We ran r2SCAN+D3(BJ) on a sheet of Mo2SeTe3 (space group Pm) (2 layers) and found that its energy of cleavage is 0.4 J/m². When orthorhombic NdPt(100) surface (space group Cmcm, no. 63) (thickness t = 5.8 Å) is calculated with PBEsol, the mean nearest-neighbour distance is 2.835 Å, the slab thickness d between the centres of the outermost atoms is 3.699 Å and the min. internuclear distance is 2.801 Å. We ran WC on monoclinic NbWGe4(100) surface (space group C2/m, no. 12) (thickness t = 12.5 Å) and found that its WF is 4.2 eV. We ran r2SCAN on a (110) film of SrLa4Ag5 (~8 Å thick) and found that its density of states N(E) averaged over approximately EF ± 0.2 eV is 1.009 states/eV per atom.